| Crystal | Space group | System | Theory | Result | measured |
|---|---|---|---|---|---|
| TaNb$_2$ | P4/mmm, #123 | - | DFT-r2SCAN | lattice parameter a 3.306 Å; c-axis lattice parameter 9.903 Å; ρ$_{calc}$ 11.26 g cm⁻³; average nearest-neighbor distance 2.858 Å; mean interatomic distance between niobium and its 8 nearest neighbouring atoms 2.860 Å | - |
| Mg$_4$SnTe$_5$ | Immm, #71 | - | DFT-HSE06 | calculated energy gap 0.19 eV | - |
| ordered Mg$_{0.25}$Cd$_{0.75}$Te | P$\bar{4}$3m, #215 | - | DFT-HSE06 | average volume per atom 34.9 A^3/atom | - |
| CsLiZnF$_6$ | P312, #149 | on the lattice of CsLiHgF6 | DFT-HSE06 | calculated energy gap 0.00 eV | - |
| Ti$_2$GaN | R$\bar{3}$m, #166 | +0.75% shear strain between [1-100] and [0001] | AM05 | calculated energy gap 0.00 eV | - |
| ZrAuRh | I4mm | - | DFT-HSE06 | electronic density of states near the Fermi level (within about 0.2 eV) 0.421 states/eV per atom; ⟨v$_F$⟩ 3.281 10⁵ m/s | - |
| Ta2Nb | I4/mmm | - | DFT-HSE06 | calculated energy gap 0.00 eV | - |
| InGaS2 | P3m1 | - | HSE06+D3(BJ) | calculated energy gap 1.94 eV | - |
| alpha-mercuric sulfide | - | -0.8% biaxial strain in the (11-20) plane | HSE06+D3(BJ) | calculated lowest direct bandgap 2.121 eV; ΔE vs. the undeformed cell 0.555 meV per atom; mean in-plane normal stress in the tension-positive convention -0.481 GPa | unstrained HgS (red HgS, P3121): band gap 2.1 eV |
| CaInAsO | P63mc | - | TPSSh | calculated lowest direct bandgap 1.421 eV | - |
| Cs$_2$MoOBr$_5$ | I4mm, #107 | -3% biaxial strain in the (001) plane | AM05 | maximum local spin moment 0.816 μ_B; ΔE vs. the undeformed cell 3.085 meV per atom; mean in-plane normal stress in the tension-positive convention -0.521 GPa | - |
| vanadium disilicide (VSi$_2$) | Fm$\bar{3}$m, #225 | - | DFT-r2SCAN | ρ$_{calc}$ 3.831 g cm⁻³; average nearest-neighbor distance 2.471 Å; lattice parameter a 5.705 Å; shortest distance between vanadium and a neighbouring atom 2.471 Å | VSi2 (C40, P6222): density 4.71 g/cm³ (calculated from X-ray cell) |